Task: estimate the DFT (r2SCAN) result for a Nb2Ni(100) slab [I4/mcm, no. 140] (12.3 Å thick layer).
Answer: mean distance to the nearest neighbour 2.541 Å, distance between the film's outermost nuclei 10.73 Å and shortest distance between two atoms 2.428 Å

Task: estimate the DFT (r2SCAN) result for a Ru4Rh5(110) slab [I4/mmm, no. 139] (11.3 Å thick layer).
Answer: mean distance to the nearest neighbour 2.582 Å, distance between the film's outermost nuclei 9.457 Å and shortest distance between two atoms 2.553 Å

Task: estimate the hybrid DFT (HSE06) result for a CsZnInCl6(11-20) slab [P312, no. 149] (12.9 Å thick layer).
Answer: mean distance to the nearest neighbour 2.493 Å, distance between the film's outermost nuclei 12.80 Å and shortest distance between two atoms 2.171 Å

Task: estimate the hybrid DFT (HSE06) result for a NaGeP(11-20) slab [P63mc, no. 186] (5.4 Å thick layer).
Answer: mean distance to the nearest neighbour 2.502 Å, distance between the film's outermost nuclei 4.242 Å and shortest distance between two atoms 2.230 Å